Calculations on the (010) surface plane of Al$_{5}$AsP$_{4}$ [Cm] (3.9 Å thick) with hybrid DFT (HSE06) yield an IP of 6.48 eV. With hybrid DFT (HSE06), we obtain for N$_{6}$TiVW$_{4}$ [Pm] an electronic density of states near the Fermi level (within about 0.4 eV) of 0.354 states/eV per atom. Calculations on the (110) surface plane of Ag$_{3}$RhZn$_{4}$ [P4/mmm] (6.5 Å thick) with hybrid DFT (HSE06) (remark: doubtful) yield an electronic density of states near the Fermi level (within about 0.2 eV) of 0.255 states/eV per atom. With hybrid DFT (HSE06), we obtain for Co$_{\mathrm{Ir}}$ in IrO$_{4}$Sc [P2$_{1}$/c] (1-in-8 replacement) an electronic density of states near the Fermi level (within about 0.4 eV) of 0.025 states/eV per atom, a spin polarization P close to the Fermi level of -7.86 %, a total spin magnetic moment of the cell of 4 μ_B and a largest on-site spin moment of 1.074 μ_B. With HISS, we obtain for CrKLiO$_{4}$ [I-4] a calculated maximum bandgap in the neighbourhood of the Fermi energy of 5.420 eV and a calculated energy of the lowest unoccupied state relative to the highest occupied state of 5.420 eV. Calculations on a vanadium substitutional on Pt in CuF$_{6}$Pt [P-1] (1-in-6 replacement) with DFT (r2SCAN) (remark: doubtful: the run may have ended in a false, metastable or unconverged electronic or spin state) yield a unit cell dimension a of 4.965 angstrom, a b of 4.954 angstrom, a unit-cell edge length c of 9.574 angstrom, an average of the 6 shortest interatomic distances from the doping site of 1.796 angstrom and a relative change in volume per atom of 0.348 %. Calculations on Ta2RuNiSn2 [I-42d] with MACE-MPA-0 (machine-learned potential) yield a shear modulus (VRH average) of 56.48 GPa, a polycrystalline Young's modulus (Hill) of 153.8 GPa, a C$_{11}$ of 276.0 GPa, a C$_{12}$ of 145.3 GPa, a C$_{13}$ of 136.3 GPa and a C$_{33}$ of 272.5 GPa. With HSE03, we obtain for neutral Cd$_{\mathrm{Te}}$ (site 3 of 3) in CdHgSTe [P3m1] (36-atom supercell) a calculated maximum bandgap in the neighbourhood of the Fermi energy of 0.285 eV, a calculated energy of the lowest unoccupied state relative to the highest occupied state of 0.285 eV, a total spin magnetic moment of the cell of 0.000 μ_B and a largest on-site spin moment of 0.000 μ_B. Calculations on the (010) surface plane of CdTe$_{3}$Zn$_{2}$ [Imm2] (6.6 Å thick) with DFT (PBEsol) yield an electron affinity χ of 3.83 eV. Calculations on BeHg$_{3}$S$_{3}$Te [Amm2] with PET-OMat-S (machine-learned potential) yield a bulk elastic modulus of 48 GPa. Calculations on the (001) surface plane of N$_{4}$YZr$_{4}$ [I4/m] (9.1 Å thick) with hybrid DFT (HSE06) yield an electronic density of states near the Fermi level (within about 0.2 eV) of 0.410 states/eV per atom. Calculations on neutral Cu$_{\mathrm{Au}}$ in AuCu$_{4}$Zr [F-43m] (pure-element reservoirs, 24-atom supercell) with DFT (r2SCAN) yield a formation energy E$_{f}$ of 0.93 eV. With Hartree-Fock, we obtain for Se$_{\mathrm{S}}$ (site 2 of 2) in GdPS [Pnma] (1-in-16 replacement) a total spin magnetic moment of the cell of 112 μ_B and a largest on-site spin moment of 7.068 μ_B. Calculations on a neutral Au vacancy in V6IrAu [Pm-3] (32-atom cell, from the pure elements) with hybrid DFT (HSE06) (remark: doubtful: it includes the strain energy of another functional's geometry) yield a formation energy E$_{f}$ of 4.02 eV. With r2SCAN+D3(BJ)-ATM, we obtain for the (11-20) surface of TiNbMo4Ru2 [R-3m] (4.4 Å film) an electronic density of states near the Fermi level (within about 0.2 eV) of 1.012 states/eV per atom. With v2-sregTM, we obtain for the (010) surface plane of BrCsHgI$_{2}$ [P2$_{1}$/m] (16.8 Å thick) an electron affinity χ of 3.71 eV. With DFT (r2SCAN), we obtain for CsFeH$_{6}$MgRb [P3m1] a shear modulus (VRH average) of 13.77 GPa, a polycrystalline Young's modulus (Hill) of 34.46 GPa, a Rb$_{2}$MgFeH$_{6}$–Cs$_{2}$MgFeH$_{6}$ mixing energy (P-3m1 endmembers as reference) of 3.204 meV atom⁻¹, a Poisson's ratio ν$_{H}$ in the Hill approximation of 0.251, a longitudinal sound velocity v$_{l}$ (polycrystalline) of 3.590 km s⁻¹ and a v$_{t}$ (polycrystal) of 2.070 km s⁻¹. Calculations on a sheet of Ni5AsTe2 with DFT (r2SCAN) yield a work function of 4.30 eV. Calculations on neutral Se$_{\mathrm{Te}}$ in Ge$_{4}$Se$_{3}$Te [Pm] (pure-element reservoirs, 32-atom supercell) with MACE-MPA-0 (machine-learned potential) (remark: doubtful: it includes the strain energy of another functional's geometry) yield a formation energy E$_{f}$ of -0.48 eV. Calculations on the (110) surface plane of Al$_{7}$Ti$_{3}$ [C2/m] (11.2 Å thick) with EAM (force field) yield a surface energy of 1.14 J m⁻². With hybrid DFT (HSE06), we obtain for the (001) surface plane of Cs$_{2}$F$_{4}$Hg [I4/mmm] (14.2 Å thick) an average nearest-neighbor distance of 2.496 angstrom, a height difference between the highest and lowest nuclei in the film of 11.75 angstrom and a separation of the closest pair of atoms of 2.222 angstrom. Calculations on As$_{2}$InP$_{4}$Se$_{12}$Tl [P1] with DD-r2SCANH yield a calculated band gap E$_{g}$ of 2.05 eV. With HSEsol, we obtain for Au$_{3}$Ni$_{2}$PdSn$_{6}$ [P-3m1] a calculated band gap E$_{g}$ of 0.00 eV. With rev-vdW-DF2, we obtain for AgAlZr [Cmcm] a calculated band gap E$_{g}$ of 0.00 eV. Calculations on the (001) surface plane of hafnium oxide [Pbcn] (10.4 Å thick) with DFT-LDA yield an IP of 6.76 eV. Calculations on neutral Pb$_{\mathrm{Sn}}$ in CdPb$_{2}$Se$_{4}$Sn [R-3m] (32-atom supercell) with SCAN0 yield a calculated maximum bandgap in the neighbourhood of the Fermi energy of 1.355 eV and a calculated energy of the lowest unoccupied state relative to the highest occupied state of 1.355 eV. With hybrid DFT (HSE06), we obtain for a (10-11) surface slab of RhRu (thickness ≈ 9 Å, indexed as {20-21} in the underlying hexagonal cell, Ni substituted for the outermost Rh) a calculated band gap E$_{g}$ of 0.00 eV. Calculations on Pd2InAl [P4/mmm] with hybrid DFT (HSE06) (remark: doubtful) yield a ⟨v$_{F}$⟩ of 10.79 10⁵ m/s. With hybrid DFT (HSE06), we obtain for Ca$_{6}$Se$_{8}$Y [Fm-3m] an electronic density of states near the Fermi level (within about 0.4 eV) of 0.356 states/eV per atom. With hybrid DFT (HSE06), we obtain for neutral Vac$_{\mathrm{In}}$ in Ba$_{3}$ClInSe$_{4}$ [I4/mcm] (36-atom supercell) a calculated maximum bandgap in the neighbourhood of the Fermi energy of 1.424 eV, a calculated energy of the lowest unoccupied state relative to the highest occupied state of 1.424 eV, a total spin magnetic moment of the cell of 1 μ_B and a largest on-site spin moment of 0.399 μ_B. Calculations on Pt$_{2}$Ta [I4/mmm] with PET-MAD-S 1.6 (machine-learned potential) yield a frequency of the lowest Γ-point optical mode (negative values denote imaginary frequencies) of 113.0 1/cm. Calculations on Hf$_{2}$Se$_{3}$ [R-3] with r2SCAN-L yield an electronic density of states near the Fermi level (within about 0.4 eV) of 0.414 states/eV per atom.